Calculated properties

- SiSb4Te7 [P-3m1], (0001) plane strained biaxially by +2.4%, remaining dimensions unchanged: r2SCAN+rVV10 ⟨dNN⟩ 3.026 Å, shortest center-to-vertex distance in the Te coordination polyhedron 2.973 Å, longest Te bond length in the first coordination shell 3.213 Å
- ScCuAl4Ge2 [R-3m], +3.6% shear strain between [0001] and [11-20]: r²SCAN ⟨dNN⟩ 2.504 Å, shortest center-to-vertex distance in the Al coordination polyhedron 2.435 Å, longest Al bond length in the first coordination shell 2.966 Å
- Ni4BGe [P4/mmm], keeping the Ni4BSi lattice: r²SCAN ⟨dNN⟩ 2.131 Å, ⟨d⟩ from the Ge site to its 8 NNs 2.274 Å
- NpSi3 [P4/mmm], (001) plane strained biaxially by +2.4%, remaining dimensions unchanged: PBEsol ⟨dNN⟩ 2.826 Å, shortest center-to-vertex distance in the Np coordination polyhedron 2.826 Å, longest Np bond length in the first coordination shell 2.878 Å
- Pd7Pb [Fm-3m], keeping the Ag7Pb lattice: r²SCAN ⟨dNN⟩ 2.973 Å, ⟨d⟩ from the Pd site to its 12 NNs 2.973 Å
- InGaS3 [Cmc21], uniaxial ε_[001] = +1%, ε⊥ = 0: r2SCAN+D3(BJ) ⟨dNN⟩ 2.333 Å, shortest center-to-vertex distance in the In coordination polyhedron 2.548 Å, longest In bond length in the first coordination shell 2.682 Å
- Sc2CI2 [P-3m1], (0001) plane strained biaxially by -1.5%, remaining dimensions unchanged: HSE06+D3 ⟨dNN⟩ 2.594 Å, shortest center-to-vertex distance in the Sc coordination polyhedron 2.381 Å, longest Sc bond length in the first coordination shell 2.381 Å
- ZrMg2Ga [I4/mmm], keeping the ZrIn2Ga lattice: r²SCAN ⟨dNN⟩ 2.904 Å, ⟨d⟩ from the Mg site to its 12 NNs 3.097 Å
- Pd2Au2In3Sn [Pmm2], keeping the Ni2Au2In3Sn lattice: PBEsol ⟨dNN⟩ 2.697 Å, ⟨d⟩ from the Pd site to its 9 NNs 2.753 Å
- PbGeSi [P-3m1], on the lattice of SnGeSi: r²SCAN ⟨dNN⟩ 2.479 Å, ⟨d⟩ from the Pb site to its 4 NNs 2.816 Å
- KSbN2 [Fd-3m]: r²SCAN (remark: doubtful: two programs disagree under PBEsol) ⟨dNN⟩ 2.350 Å, cell parameter a 8.835 Å, ⟨d⟩ from the Sb site to its 4 NNs 1.913 Å
- HfTiGe [P4/nmm], on the lattice of HfTiSi: r²SCAN ⟨dNN⟩ 2.694 Å, ⟨d⟩ from the Ge site to its 9 NNs 2.717 Å
- Pt3PdGe4 [Pm], on the lattice of Pt3NiGe4: r²SCAN ⟨dNN⟩ 2.464 Å, ⟨d⟩ from the Pd site to its 10 NNs 2.704 Å
- Ba2NiCuAs2 [P-6m2], keeping the Sr2NiCuAs2 lattice: PBEsol ⟨dNN⟩ 2.648 Å, ⟨d⟩ from the Ba site to its 12 NNs 3.228 Å
- TaWMo2C4 [P3m1], (0001) plane strained biaxially by +2%, remaining dimensions unchanged: r²SCAN ⟨dNN⟩ 2.225 Å, shortest center-to-vertex distance in the C coordination polyhedron 2.205 Å, longest C bond length in the first coordination shell 2.295 Å
- BeMnTe2 [I-42d], on the lattice of BeZnTe2: HSE06 ⟨dNN⟩ 2.482 Å, ⟨d⟩ from the Mn site to its 4 NNs 2.700 Å